FeNiP4 (P21) by HSE06 => calculated least direct gap 1.02 eV
CsLa(SO4)2 (P21/c) by r²SCAN => electronic permittivity 2.65, lowest optical vibration at Γ 39 cm⁻¹, highest vibration at Γ, with the longitudinal shift 1204 cm⁻¹
Li2MgHfO4 (Imm2) by r²SCAN => density 5.93 g/cm³, energy above competing phases 13 meV/atom, cohesive energy 5.81 eV/atom
Rb2Na2ZnP2 (R-3m), gap: HSE06, wavelength: 589, thickness: 500 by r²SCAN with independent particles and HSE06's gap => electronic permittivity by independent particles 5.13
ordered KIn0.5Al0.5Te2 (I-42m) by G0W0@r²SCAN (with r²SCAN's spin-orbit coupling added) => calculated least direct gap by G0W0 with spin-orbit coupling 2.76 eV, calculated excess of the least direct gap over the band gap by G0W0 with spin-orbit coupling 0.29 eV
AgAlO2 (I-42d), gap: HSE06, wavelength: 532, thickness: 500 by r²SCAN => calculated Kane energy of the transition across the least direct gap 0.25 eV
Zr3Po3Cl14 (P1) by HSE06+D3 => calculated band gap 1.76 eV
CsRb2Ta(O2)4 (I-42m) by r²SCAN (remark: without LO-TO splitting) => highest zone-center phonon frequency 898 cm-1
Ta4C3 (R3m) by r²SCAN => formation energy -0.66 eV/atom
K2LiRhH6 (P-3m1) by G0W0 with spin-orbit coupling => calculated band gap 5.37 eV
TaIr (Pmma) by r²SCAN => formation energy -0.61 eV/atom
BaBr2 (P-3m1) by r²SCAN+rVV10 => density 4.00 g/cm³, energy above competing phases 151 meV/atom, cohesive energy 4.14 eV/atom; vs experimental value: BaBr2 (C23, Pnma): density 4.781 g/cm³; BaBr2 (Pnma): cohesive energy 3.97 eV per atom